According to rev-vdW-DF2, Ru(C2H5)Cp(CO) adsorbed on Ru(0001) (remark: some starts fell apart, so it may be short-lived) has a shortest bond from adsorbate Ru to surface Ru of 2.63 Å, a shortest bond from adsorbate C to surface Ru of 2.01 Å, a shortest bond from adsorbate H to surface Ru of 1.79 Å, a shortest bond from adsorbate O to surface Ru of 2.25 Å, a longest Ru-C bond length within the adsorbate of 2.35 Å and a C-H bond length within the adsorbate of 1.24 Å.